Simulation summary

transition-state theory on HSE06-D3(BJ)//r2SCAN+rVV10 gives the reaction Ru(chd)(CO)3 → Ru(chd)(CO)2* + CO (Ru(chd)(CO)3 = tricarbonyl(1,3-cyclohexadiene)ruthenium) on amorphous SiO2 with 4.1 OH per 100 Å² of surface (1.45 nm² supercell, gas pressure 10 Pa) (remark: not checked against measurements; one patch of a glass that a learned potential made; the slab has a lower form; with estimated vibrations) a Arrhenius activation energy of desorption of the gaseous product (250 °C) of 0.11 eV and a log10 of the rate constant of desorption of the gaseous product in s⁻¹ (250 °C) of 12.4.